AgCu2In [F-43m] by PBEsol → mean density of states in a window of roughly ±0.2 eV centred on E_F 0.267 states/eV per atom, average band velocity magnitude at E_F 12.83 10⁵ m/s